compound	system	method	remark	intrinsic Ec from the steepest slope of the path (forward) [MV/cm]	Ec,int from the path's maximum slope, backward direction [MV/cm]
HfO₂:(Sr,Ta) in the polar Pca2₁ phase, on 6.25% and 12.5% of cation sites respectively	zero external stress, one special quasi-random Hf₂₆Ta₄Sr₂O₆₄ cell, domain-wall-free switching with interchange of the spacer and polar layers	r²SCAN	the same calculation in r2SCAN+rVV10 missed its lab check; real films switch at far lower fields	10.1	14.5
wurtzite AlN with Mg on 25% of the cation sites and Hf on 25% of the cation sites, with the dopants filling adjacent basal planes in turn	stress-free, Al24Mg12Hf12N48 cell, uniform polarization reversal through the layered hexagonal structure	r2SCAN+rVV10	this method missed its lab check; real films switch at far lower fields	11.6	11.6
wurtzite AlN with Be on 16.7% of the cation sites and Si on 16.7% of the cation sites	stress-free, one quasi-random Al32Be8Si8N48 cell, uniform polarization reversal through the layered hexagonal structure	GGA-PBEsol	the same calculation in r2SCAN+rVV10 missed its lab check; real films switch at far lower fields	31.3	31.6
ZnS (wurtzite)	stress-free, uniform polarization reversal through the layered hexagonal structure	GGA-PBEsol	the same calculation in r2SCAN+rVV10 missed its lab check; real films switch at far lower fields	38.4	39.0
vacancy-compensated Sr-doped Pca2₁ Hf₀.₅Zr₀.₅O₂, Sr on 3.12% of cation sites and vacancies on 1.56% of O sites	biaxially strained (-1%) (111) film, single Zr₁₆Hf₁₅SrO₆₃ SQS, coherent polarization reversal by exchange of the polar and nonpolar spacer layers	GGA-PBEsol	the same calculation in r2SCAN+rVV10 missed its lab check; real films switch at far lower fields	10.4	8.3
vacancy-compensated Al-doped Pca2₁ Hf₀.₇₅Zr₀.₂₅O₂, Al on 6.25% of cation sites and vacancies on 1.56% of O sites	zero stress, single Hf₂₃Zr₇Al₂O₆₃ SQS, homogeneous polarization switching via Pbcm, O ions crossing the cation planes	r2SCAN+rVV10	this method missed its lab check; real films switch at far lower fields	18.1	15.9
polar orthorhombic (Pca21) ZrO2 with La on 6.25% of the cation sites and compensating vacancies on 1.56% of the O sites	(111) film at -2% biaxial strain, one quasi-random Zr30La2O63 cell, uniform polarization reversal with oxygen crossing the cation planes, through Pbcm	r2SCAN+rVV10	this method missed its lab check; real films switch at far lower fields	12.8	12.7
polar orthorhombic (Pca21) HfO2 with Y on 12.5% of the cation sites and compensating vacancies on 3.12% of the O sites	(111) film at 0% biaxial strain, one quasi-random Hf28Y4O62 cell, uniform polarization reversal with the polar and spacer layers swapping roles	r2SCAN+rVV10	this method missed its lab check; real films switch at far lower fields	9.1	3.3
Ca-Si co-doped wurtzite GaN with 8.33% Ca and 8.33% Si on the cation sites	(0001) layer under equibiaxial strain of 0%, one Ga₄₀Ca₄Si₄N₄₈ special quasi-random cell, domain-wall-free polarity inversion through the h-BN-like layered structure	GGA-PBEsol	the same calculation in r2SCAN+rVV10 missed its lab check; real films switch at far lower fields	40.2	39.1
wurtzite AlN with Mg on 16.7% of the cation sites and Ti on 16.7% of the cation sites	(0001) film at -1% biaxial strain, one quasi-random Al32Mg8Ti8N48 cell, uniform polarization reversal through the layered hexagonal structure	GGA-PBEsol	the same calculation in r2SCAN+rVV10 missed its lab check; real films switch at far lower fields	27.3	26.5
Si,C-codoped wurtzite Al₀.₇₅Sc₀.₂₅N with 4.17% of the cation sites occupied by Si and 4.17% of the anion sites by C	zero pressure, single Al₃₄Sc₁₂Si₂C₂N₄₆ SQS realization, uniform (no nucleation or domain walls) switching through the layered hexagonal structure	r2SCAN+rVV10	this method missed its lab check; real films switch at far lower fields	17.1	16.0
Ca-Zr co-doped wurtzite AlN with 16.7% Ca and 16.7% Zr on the cation sites	(0001) layer under equibiaxial strain of -2%, one Al₃₂Ca₈Zr₈N₄₈ special quasi-random cell, domain-wall-free polarity inversion through the h-BN-like layered structure	r2SCAN+rVV10	this method missed its lab check; real films switch at far lower fields	34.5	36.8